Simulation summary

* cubic SrF2 (Fm-3m), at 2 GPa: PBE static dielectric constant κ 7.2 [experiment: SrF2 (fluorite, Fm-3m) at ambient pressure: static permittivity 6.19 (80 K)]
* Ba3PbF8 (Pm-3m): PBE (remark: doubtful) static dielectric constant κ 16.7